Compound  Space group  Case  Method  Remark  Result
MgScGaSnN4  Pm  -  DFT-PBE  -  average electron effective mass 0.23 m0
Ga4P3Sb  Amm2  -  DFT-PBE  -  unit-cell parameter a 4.014 angstrom; lattice parameter b 8.052 angstrom; c lattice constant 11.39 angstrom; density 4.452 g/cm³; mean nearest-neighbour distance 2.421 angstrom; distance from phosphorus to the closest atom in its first coordination shell 2.369 angstrom
AgCrO2  C2/m  on the lattice of NaCrO2  DFT-PBEsol  -  average electron effective mass 0.43 m0
NaBaHfBiO₆  F4̄3m, No. 216  -  DFT-PBE  doubtful  average electron effective mass 0.35 m0
cubic barium metastannate  Pm3̄m, No. 221  +2.4% (110) biaxial strain, out-of-plane dimension fixed  DFT-PBE  -  lowest Γ-point phonon frequency excluding acoustic modes (imaginary reported as negative) 94.02 cm-1
PbSnSTe  Pmmn  +2.4% uniaxial strain along [001], other dimensions held  DFT-PBE  without LO-TO splitting  highest Γ-point phonon frequency 160 cm-1
ordered In₀.₅Ga₀.₅S  P3̄m1, No. 164  -  PBE+D3(BJ)  -  directional harmonic mean hole mass ⟨1/m_h*⟩⁻¹ 0.320 m0; G_H 18.41 GPa; E_VRH 46.26 GPa; elastic stiffness constant C11 88.33 GPa; elastic stiffness constant C12 26.61 GPa
Ga₄Al₂P₅As  Cm, No. 8  +1% equibiaxial strain in (001)  DFT-PBEsol  -  computed energy band gap 1.19 eV
Mn-Fe-Co-Ni compound Mn₂Fe₂CoNi₃  P4mm, No. 99  under 20 GPa  DFT-r2SCAN  -  density of states N(E) averaged over approximately E_F ± 0.2 eV 0.594 states/eV per atom; maximum local spin moment 3.313 μ_B
Mo2N  I41/amd  +2.4% biaxial strain in the (001) plane  DFT-PBEsol  -  out-of-plane strain normal to (001) -2.450 %
zirconium disulphide  -  sheet, cell parameters taken from TaS₂  DFT-PBE  -  lowest Γ-point phonon frequency excluding acoustic modes (imaginary reported as negative) 127.8 cm-1
magnesium bismuth niobium nitride (Mg₂BiNbN₄)  I4̄m2, No. 119  -  SCAN  -  density of states at the Fermi level 0.130 states/eV per atom